Computed values

## reaction MoO2Cl2(g) + 5 SiH2I2(g) → MoSi2(s) + SiCl2(g) + 2 SiO(g) + 5 H2(g) + 10 I(g)
ωB97M-V with measured sublimation enthalpies and rev-vdW-DF2's formation energy of the solid results
remark: this method missed its lab check
enthalpy of reaction at 298 K: 16.28 eV

## reaction Ru(PhEt)(chd)(g) + 14 HCOOH(g) → Ru(s) + 28 CO(g) + 23 H2(g), PhEt: ethylbenzene, chd: 1,3-cyclohexadiene
CCSD(T) with measured sublimation enthalpies results
enthalpy of reaction at 298 K: 20.18 eV

## the reaction Rh(acac)(CO)2(g) + 3/4 chd(g) → Rh(s) + 5/4 C6H6(g) + 4 CO(g) + 11/4 H2(g), acac: acetylacetonate, chd: 1,3-cyclohexadiene
ωB97M-V with measured sublimation enthalpies results
remark: this method missed its lab check
enthalpy of reaction at 298 K: 2.09 eV

## reaction Nb(N(CH3)2)5(g) + 2 SiH3N(CH3)2(g) → NbSi2(s) + 7 CH3NCH2(g) + 13/2 H2(g)
ωB97M-V with measured sublimation enthalpies and rev-vdW-DF2's formation energy of the solid results
remark: this method missed its lab check
enthalpy of reaction at 298 K: 5.95 eV

## the reaction Ni(CO)4(g) + 2 SiH4(g) → NiSi2(s) + 4 CO(g) + 4 H2(g)
ωB97M(2) with measured sublimation enthalpies and rev-vdW-DF2's formation energy of the solid results
remark: the same calculation in ωB97M-V missed its lab check
enthalpy of reaction at 298 K: 2.59 eV

## reaction 3 Al(C2H5)3(g) + IrF6(g) → IrAl(s) + 2 AlF3(g) + 9 C2H4(g) + 9/2 H2(g)
ωB97M(2) with measured sublimation enthalpies and rev-vdW-DF2's formation energy of the solid results
remark: the same calculation in ωB97M-V missed its lab check
enthalpy of reaction at 298 K: -9.02 eV

## the reaction IrCp(CO)2(g) + 1/6 (CH3)3CNH2(g) → Ir(s) + CpH(g) + 1/6 CH3CCH(g) + 1/6 HCN(g) + 2 CO(g)
ωB97M(2) with measured sublimation enthalpies results
remark: the same calculation in ωB97M-V missed its lab check
enthalpy of reaction at 298 K: 2.35 eV

## reaction TiCl4(g) + 52/9 [Al(CH3)2Cl]2(g) + 13/2 H2(g) → Al3Ti(s) + 13/9 Al(CH3)3(g) + 52/9 Al(CH3)Cl2(g) + 4/3 AlCl3(g) + 13 CH4(g)
ωB97M(2) with measured sublimation enthalpies and rev-vdW-DF2's formation energy of the solid results
remark: the same calculation in ωB97M-V missed its lab check
enthalpy of reaction at 298 K: -0.52 eV

## reaction Ru(chd)(CO)3(g) + 3 [Al(N(CH3)2)3]2(g) → RuAl6(s) + chd(g) + 9 HN(CH3)2(g) + 9 CH3NCH2(g) + 3 CO(g), chd: 1,3-cyclohexadiene
ωB97M(2) with measured sublimation enthalpies and rev-vdW-DF2's formation energy of the solid results
remark: the same calculation in ωB97M-V missed its lab check
enthalpy of reaction at 298 K: 21.83 eV

## the reaction MoOF4(g) + 3 CH3CH2OH(g) → Mo(s) + 3 CH3CHO(g) + H2O(g) + 4 HF(g)
ωB97M(2) with measured sublimation enthalpies results
remark: the same calculation in ωB97M-V missed its lab check
enthalpy of reaction at 298 K: 2.39 eV

## reaction Rh(acac)(CO)2(g) + Al(C2H5)3(g) → RhAl(s) + CH3CCC(CH3)O(g) + CH3CHO(g) + 2 C2H4(g) + 2 CO(g) + 2 H2(g), acac: acetylacetonate
CCSD(T) with measured sublimation enthalpies and rev-vdW-DF2's formation energy of the solid results
enthalpy of reaction at 298 K: 2.58 eV

## reaction WBr5(g) + 9/2 SiH4(g) → WSi2(s) + 5/2 SiBr2(g) + 9 H2(g)
ωB97M(2) with measured sublimation enthalpies and rev-vdW-DF2's formation energy of the solid results
remark: the same calculation in ωB97M-V missed its lab check
enthalpy of reaction at 298 K: -0.78 eV

## reaction 1/2 [NiCl2]2(g) + 1/3 SiH3CH3(g) → Ni(s) + 1/3 SiCl3CH3(g) + HCl(g)
ωB97M(2) with measured sublimation enthalpies results
remark: the same calculation in ωB97M-V missed its lab check
enthalpy of reaction at 298 K: -1.24 eV

## reaction [AlH(CH3)2]3(g) + RuO4(g) → RuAl(s) + 2 Al(CH3)3(g) + 5/4 O2(g) + 3/2 H2O(g)
CCSD(T) with measured sublimation enthalpies and rev-vdW-DF2's formation energy of the solid results
enthalpy of reaction at 298 K: -1.66 eV

## the reaction Pt(CH3)3Cp(g) + 1/3 Si3H8(g) → PtSi(s) + CpH(g) + 3/2 C2H4(g) + 7/3 H2(g)
ωB97M-V with measured sublimation enthalpies and rev-vdW-DF2's formation energy of the solid results
remark: this method missed its lab check
enthalpy of reaction at 298 K: -2.08 eV

## Co(CO)4(g) → Co(s) + 4 CO(g)
ωB97M-V with measured sublimation enthalpies results
remark: this method missed its lab check
enthalpy of reaction at 298 K: 0.01 eV

## reaction Ni(CH2CHCH2)Cp(g) + SiH3CH3(g) → NiSi(s) + 9/5 CpH(g) + 13/5 H2(g)
ωB97M(2) with measured sublimation enthalpies and rev-vdW-DF2's formation energy of the solid results
remark: the same calculation in ωB97M-V missed its lab check
enthalpy of reaction at 298 K: 0.81 eV